First-principles data

formula & symmetry & system & theory & heat of formation [eV atom⁻¹] \\
\hline
MnCoP4 & P2/m & - & DFT-PBEsol & -0.63 \\
ordered Ta$_{0.5}$Nb$_{0.5}$As$_{0.5}$P$_{0.5}$ & Pmm2 & 2/2 superlattice & SevenNet-0 (machine-learned potential) & -0.74 \\